Simulation summary

| Crystal | Symmetry | System | Theory | Remark | Result |
|---|---|---|---|---|---|
| BeMg3SeTe3 | #8 | - | DFT-PBEsol | - | conduction-band effective mass 0.22 m₀ |
| K2SCl6 | #225 | - | DFT-PBEsol | - | minimum optical phonon frequency ω_min at the Γ point (imaginary modes negative) 15.72 1/cm; ε_∞ (isotropic average) 3.898; n_∞ (orientational average) 1.974; optical birefringence (extraordinary minus ordinary) 0.000 |
| intermetallic ScZrNi2 | #123 | - | DFT-PBEsol | - | incompressibility 123 GPa |
| intermetallic MgAg2Cu | #139 | (110) in-plane biaxial strain of -1.2% | PET-OMAD-S (machine-learned potential) | - | energy difference ΔE with respect to the unstrained lattice 2.239 meV per atom; average in-plane normal stress (+ tensile, − compressive) -1.902 GPa |
| silver cadmium lead sulfide Ag2CdPbS4 | #121 | - | r2SCAN+SOC | - | enthalpy of formation -0.3 eV per atom |
| magnesium zinc cadmium sulfide Mg4ZnCdS6 | #12 | - | DFT-HSE06 | - | minimum optical phonon frequency ω_min at the Γ point (imaginary modes negative) 66.23 1/cm |
| Pb4As2ClBr | P2/m | - | r2SCAN+rVV10+SOC | - | enthalpy of formation -0.5 eV per atom |
| barium palladium phosphide BaPdP | #187 | - | DFT-HSE06 | - | calculated band gap 0.0 eV |
| hafnium zirconium oxide HfZrO4 | #115 | periodic 1/1 multilayer | PBE0 | - | calculated band gap 6.7 eV |
| KAg2SbSe4 | #121 | (100) in-plane biaxial strain of -1% | HISS | - | volume 29 Å3/atom |
| Ti4RhPd | P4/mmm | -3% biaxial strain in the (001) plane | DFT-PBEsol | - | volume 15 Å3/atom |
| Ge2S3 | R-3 | - | r2SCAN+rVV10 | - | enthalpy of formation -0.2 eV per atom |
| niobium tantalum silicide NbTa3Si2 | #42 | - | r2SCAN+SOC | - | N(E) within ~0.2 eV of E_F 0.461 states/eV per atom |
| Ga3AlPBi3 | #25 | - | DFT-PBEsol | - | volume 28 Å3/atom |
| copper mercury aluminum telluride CuHg2AlTe4 | #82 | - | PET-MAD-S 1.6 (machine-learned potential) | - | incompressibility 46 GPa |
| In3Ga2P3Sb2 | #160 | +1% strain applied along the [1-100] axis | DFT-PBEsol | without LO-TO splitting | highest optical phonon frequency at Γ 344 1/cm |
| intermetallic Co4Mn3Fe | #229 | - | MEAM (force field) | - | G_Hill 46.73 GPa; Young's modulus (Voigt–Reuss–Hill average) 129.5 GPa; highest phonon frequency at q = 0 for the cell used in the calculation 307.1 1/cm; alloy formation enthalpy from the Pm-3m parent compounds CoFe and CoMn -10.37 meV per atom; VRH Poisson's ratio 0.385; longitudinal sound velocity v_l (polycrystalline) 5.497 km s⁻¹ |
| ScPbO2Cl | #107 | - | DD-r2SCANH | - | calculated lowest direct band-gap energy E_dir 5.117 eV |
| TeSeO4 | #20 | - | DD-r2SCANH | - | calculated band gap 4.7 eV |
| calcium magnesium thallium bromide CaMgTl2Br6 | #148 | - | DFT-r2SCAN | - | Debye temperature derived from elastic moduli 110.7 K |
| HgZn3STe3 | Amm2 | - | Stillinger-Weber (force field) | - | incompressibility 58 GPa |
| tantalum silicide TaSi2 | #63 | same cell size and shape as HfSi2 | DFT (LDA) | - | N(E) within ~0.2 eV of E_F 0.443 states/eV per atom |
| magnesium copper phosphide MgCuP | #129 | - | r2SCANh | - | calculated band gap 0.9 eV |
| CsCuSe | Cmcm | +2.4% uniaxial strain along [100], other dimensions held | DFT-PBEsol | - | static ε_r 8 |
| intermetallic Hf3Zr | #65 | - | DFT-PBEsol | - | electrical resistivity at 300 K 30 uOhm cm |
| LiHTe | #11 | - | DFT-r2SCAN | doubtful: it relaxed to a cell whose proportions differ from the given one's by over 8% | conduction-band effective mass 0.43 m₀ |
| In4N2S2Se | C2/m | - | DFT-HSE06 | - | mass density 5.782 g/cm3; average nearest-neighbor distance 2.301 Å; cell length a 12.74 Å; b lattice parameter 3.767 Å; cell parameter along the c axis 9.811 Å; conventional-cell β 129.7 deg |
| Sc2As2STe5 | #160 | - | rVV10 | - | minimum optical phonon frequency ω_min at the Γ point (imaginary modes negative) 21.88 1/cm |
| intermetallic MnPb4 | #229 | - | DFT (LDA) | - | enthalpy of formation 0.3 eV per atom |
| Hg3Mn3Se4Te2 | #156 | - | DFT-r2SCAN | not the ground state | magnetic moment per atom 1.2 μ_B/atom |
| Cr2Ir5Au | I4/mmm | - | DFT (LDA) | - | N(E) within ~0.4 eV of E_F 1.037 states/eV per atom; spin polarization near the Fermi level 42.82 %; maximum local spin moment 1.864 μ_B |
| manganese nitride Mn6N | #162 | (0001) in-plane biaxial strain of +1.6% | DFT-HSE06 | - | volume 10 Å3/atom |